First-principles data

V3B2 (P4/mbm) by r2SCAN -> bulk modulus 270 GPa
Zr4TaAl3 (No. 140), compare: elements by LDA -> volume in LDA 18.81 Å³ per atom, formation energy in LDA -0.356 eV per atom, largest moment on an atom in LDA 0.00 μB
GdPdAl (No. 62) by r2SCAN -> shear modulus 33 GPa, Young's modulus 89 GPa
SrIn2As2 (No. 194) by r2SCAN+rVV10 -> density 5.52 g/cm³, energy above competing phases -61 meV/atom, cohesive energy 3.46 eV/atom